## Ru7Ge (Cmmm)
DFT-r2SCAN results
bulk elastic modulus: 289 GPa

## Sm2Pt2O7 (Fd-3m)
DFT-r2SCAN results
bulk elastic modulus: 207 GPa

## La4Zn2O (I4/mmm)
r2SCAN+rVV10 results
bulk elastic modulus: 60 GPa

## ErCu3S3 (R-3)
DFT-r2SCAN results
bulk elastic modulus: 86 GPa